{"formula": "neutral complex [Hf(C₆H₅O)(OH)₃(H₂O)₂] in water", "case": "distorted octahedral, singlet, ligand bound by 1 phenolic O; ligand, in any protonation state: phenolate", "xc": "ωB97M-V/SMD//B3LYP-D4 with no outer waters", "IAO charge on Hf [e]": 1.69, "intrinsic atomic orbital charge on the phenolate ligand [e]": -0.56, "mean IAO charge of the aqua ligands [e]": 0.17, "mean partial charge per coordinated hydroxide in the intrinsic atomic orbital basis [e]": -0.49, "IAO charge on the most positive H [e]": 0.437}